Calculated properties

When Ta(NMe2)5 adsorbed on TiN(111), with a full layer of O in the places of the next N (coverage 0.68 × 10¹⁴ cm⁻², molecular state) is calculated with vdW-DF2 (remark: partly dissociated, with a bond stretched by over 18%; an idealized termination; a bond of the surface opens), the shortest bond from adsorbate N to surface Ti is 2.08 Å.